Simulation summary

A 2D sheet of BiSbSe2Te (two layers, parallel, Se over Sb) was studied in PBEsol+D3, where its conduction band minimum below the vacuum level equals 4.8 eV.

Within r²SCAN+D3(BJ), a 2D sheet of ordered GaTe0.5Se0.5 (two layers, turned 180°, Te over a hollow) (remark: doubtful) is found to have a conduction band minimum below the vacuum level of 4.4 eV.

A sheet of WSSe (two layers, parallel, Se over a hollow) was studied in HSE06@PBE (remark: doubtful), where its conduction band minimum below the vacuum level equals 4.2 eV.

Within LDA, a 2D sheet of PtSSe (two layers, parallel, Se over Pt) (remark: doubtful) is found to have a conduction band minimum below the vacuum level of 5.6 eV.

Within PBE+D3(BJ), a sheet of InSbSe2Te (two layers, turned 180°, Te over Se) (remark: doubtful) is found to have a conduction band minimum below the vacuum level of 5.6 eV.

A sheet of InGaTe2 was studied in PBE+D3(BJ) (remark: doubtful), where its conduction band minimum below the vacuum level equals 3.9 eV.

A sheet of Tl2O was studied in PBE+D3(BJ), where its conduction band minimum below the vacuum level equals 3.8 eV.

A 2D sheet of InS was studied in optB88-vdW, where its conduction band minimum below the vacuum level equals 5.1 eV.

Within HSE06@PBE, a sheet of Sb2SeTe2 (two layers, turned 180°, Te over Se) (remark: doubtful) is found to have a conduction band minimum below the vacuum level of 4.7 eV.

Within optB88-vdW, a 2D sheet of Sb2Se3 (two layers, parallel, Se over a deeper Se) is found to have a conduction band minimum below the vacuum level of 5.2 eV.

A 2D sheet of WS2 (two layers, turned 180°, S over S) was studied in LDA, where its conduction band minimum below the vacuum level equals 4.1 eV.

A sheet of Al2SeS (two layers, parallel, Se over Al) was studied in r²SCAN+D3(BJ), where its conduction band minimum below the vacuum level equals 3.9 eV.

A 2D sheet of SnS2 (two layers, turned 180°, S over Sn) was studied in MS2, where its conduction band minimum below the vacuum level equals 5.2 eV.

Within rVV10, a sheet of WSeTe (two layers, parallel, Te over W) (remark: doubtful) is found to have a conduction band minimum below the vacuum level of 4.7 eV.

A 2D sheet of CdBr2 was studied in HSEsol, where its conduction band minimum below the vacuum level equals 3.6 eV.

A 2D sheet of ordered GaSe0.5S0.5 was studied in LDA (remark: doubtful), where its conduction band minimum below the vacuum level equals 3.9 eV.